compound  symmetry  case  theory  result
BaPtGe3  No. 107  Pd_Pt, 1 in 5  DFT (PBEsol)  density of states within about 0.4 eV of the Fermi level 0.335 states/eV per atom
La4Si2Sb  No. 122  Cu_Si, 1 in 8  TM  density of states within about 0.4 eV of the Fermi level 0.769 states/eV per atom
WTiV2O8  No. 65  Fe_V, 1 in 4  HSE06 hybrid DFT  density of states within about 0.4 eV of the Fermi level 0.001 states/eV per atom; net spin moment of the cell 11 μB; largest spin moment on one atom 4.167 μB
Ge2SbS3  No. 2  -  r²SCAN+SOC  density of states within about 0.4 eV of the Fermi level 0.184 states/eV per atom